PBE gives rhombohedral Zn2SnGeO6 (R3, #146) (+3% (0001) biaxial strain) a unit-cell edge length a of 5.372 Å, a c of 13.43 Å, a ρ of 6.205 g/cm^3, an average distance from each atom to its closest neighbor of 1.994 Å, a shortest O nearest-neighbour distance of 1.938 Å and a distance from oxygen to the furthest atom in its first coordination sphere of 2.394 Å.

PBEsol predicts that Lu2Sc2Sn3 (P-6m2) (at 6 GPa) has a unit-cell edge length a of 4.856 Å, a c of 9.188 Å, a ρ of 7.045 g/cm^3, an average distance from each atom to its closest neighbor of 2.845 Å and a mean first-shell distance ⟨R⟩ for the Sn site of 2.922 Å.

PBEsol predicts that trigonal ordered Ga0.625Al0.375N (P3m1, #156) (+1% [1-100] uniaxial strain) has a unit-cell edge length a of 3.177 Å, a c of 20.43 Å, a ρ of 5.072 g/cm^3, an average distance from each atom to its closest neighbor of 1.919 Å, a shortest Al nearest-neighbour distance of 1.897 Å and a distance from aluminum to the furthest atom in its first coordination sphere of 1.921 Å.

PBE predicts that rhombohedral RuCo2NiSi8 (R3m, #160) has a unit-cell edge length a of 3.810 Å, a c of 38.62 Å, a ρ of 5.153 g/cm^3, an average distance from each atom to its closest neighbor of 2.317 Å, a shortest Ni nearest-neighbour distance of 2.340 Å and a distance from nickel to the furthest atom in its first coordination sphere of 2.378 Å.

PBEsol gives rock-salt LiBr (Fm-3m) (at 15 GPa) a unit-cell edge length a of 4.929 Å, a ρ of 4.818 g/cm^3, an average distance from each atom to its closest neighbor of 2.464 Å, a shortest Li nearest-neighbour distance of 2.464 Å, a distance from lithium to the furthest atom in its first coordination sphere of 2.464 Å and a volume change of -24.38 %. Measurements on LiBr (NaCl structure, Fm-3m) at ambient pressure find a = 5.501 Å (299 K). Measurements on LiBr (rock salt, Fm-3m) at ambient pressure find a density of 3.47 g/cm³ (295 K, X-ray density).

PBE gives tetragonal In3NAs2 (I-4m2, #119) a unit-cell edge length a of 4.118 Å, a c of 17.24 Å, a ρ of 5.773 g/cm^3 and an average distance from each atom to its closest neighbor of 2.468 Å.

r2SCAN predicts that K3NaCr2O8 (P-3m1) has a unit-cell edge length a of 5.822 Å, a c of 7.487 Å, a ρ of 2.813 g/cm^3, an average distance from each atom to its closest neighbor of 1.923 Å, a shortest Na nearest-neighbour distance of 2.335 Å and a distance from sodium to the furthest atom in its first coordination sphere of 2.335 Å. Measurements on K3NaCr2O8 (P-3m1) find a = 5.858, c = 7.523 Å and a density of 2.767 g/cm³ (hexagonal).

PBE+U gives Rb2K2Cr2O5 (P21/c) a unit-cell edge length a of 6.535 Å, a lattice constant b of 6.285 Å, a c of 10.40 Å and a β (conventional cell) of 104.8 deg.

PBE gives a two-dimensional crystal of In3Se2S a unit-cell edge length a of 4.030 Å, a lattice constant b of 20.91 Å, an average distance from each atom to its closest neighbor of 2.617 Å and a z_max − z_min of the atomic positions of 5.476 Å.

PBE gives Ba3ZrTi2O9 (Cmmm) a unit-cell edge length a of 5.788 Å, a lattice constant b of 17.36 Å, a c of 4.123 Å, a ρ of 5.955 g/cm^3, an average distance from each atom to its closest neighbor of 2.177 Å and a shortest O nearest-neighbour distance of 1.979 Å.

PBEsol gives delta-HfN (P = 3 GPa) a unit-cell edge length a of 4.482 Å, a ρ of 14.20 g/cm^3, an average distance from each atom to its closest neighbor of 2.241 Å, a shortest N nearest-neighbour distance of 2.241 Å, a distance from nitrogen to the furthest atom in its first coordination sphere of 2.241 Å and a volume change of -1.016 %. Measurements on HfN (NaCl type, Fm-3m) at ambient pressure find a = 4.5 Å. Measurements on HfN (fcc, Fm-3m) at ambient pressure find a density of 13.94 g/cm³.

rVV10 gives orthorhombic InCuS (Pma2, #28) a unit-cell edge length a of 7.068 Å, a lattice constant b of 4.178 Å, a c of 9.928 Å, a ρ of 4.768 g/cm^3 and an average distance from each atom to its closest neighbor of 2.338 Å.

PBE gives tetragonal Ti2MnFe (P4/mmm, #123) a unit-cell edge length a of 2.967 Å, a c of 5.947 Å, a ρ of 6.550 g/cm^3, an average distance from each atom to its closest neighbor of 2.571 Å, a shortest Fe nearest-neighbour distance of 2.571 Å and a distance from iron to the furthest atom in its first coordination sphere of 2.571 Å.

PBEsol gives B4 MgO (+0.8% [0001] uniaxial strain) a unit-cell edge length a of 3.294 Å, a c of 5.062 Å, a ρ of 2.814 g/cm^3, an average distance from each atom to its closest neighbor of 1.976 Å, a shortest Mg nearest-neighbour distance of 1.976 Å and a distance from magnesium to the furthest atom in its first coordination sphere of 1.994 Å. Experimentally, unstrained MgO (periclase, Fm-3m) has a density of 3.58 g/cm³ (298 K).

PBE gives InGa5P6 (Cm) (+1.5% biaxial strain in the (001) plane) a unit-cell edge length a of 20.82 Å, a lattice constant b of 4.005 Å, a c of 6.793 Å, a ρ of 4.057 g/cm^3, an average distance from each atom to its closest neighbor of 2.407 Å and a shortest P nearest-neighbour distance of 2.364 Å.

PBE+U predicts that Ca3Fe2TiO8 (P21) has a unit-cell edge length a of 5.557 Å, a lattice constant b of 5.520 Å, a c of 11.27 Å and a β (conventional cell) of 90.00 deg.